Simulation summary

- lithium lanthanum aluminum oxide Li2LaAlO4 [I-42m, no. 121]: PBEsol directionally averaged long-wavelength refractive index 1.960, optical birefringence (extraordinary minus ordinary) 0.042
- indium cadmium fluoride InCdF3 [Pm-3m, no. 221]: PBEsol (remark: without LO-TO splitting) ω_max(Γ) 427 cm^-1